First-principles data

rhombohedral MgZnSi2O6 (R3, No. 146) was studied in DFT (PBE), where its density equals 4.366 g/cm³, its mean distance to the nearest neighbour equals 1.832 Å, its lattice constant a equals 4.794 Å, its lattice constant c equals 13.87 Å and its mean distance from Si to its 6 nearest neighbours equals 1.813 Å.

Within PET-OMat-S+D3(BJ) (machine-learned potential), a sheet of skippenite (Bi2Se2Te) (R-3m) (1 layer) is found to have a cleavage energy of 0.34 J/m2.